Calculated properties

Within SCAN+rVV10, Sr2TiPtO6 (I4/m, No. 87) (remark: doubtful) is found to have a hole conductivity effective mass (directional harmonic mean) of 1.674 m0.

LiZrIrNi (F-43m, No. 216) was studied in SevenNet-l3i5 (machine-learned potential), where its bulk modulus equals 133 GPa.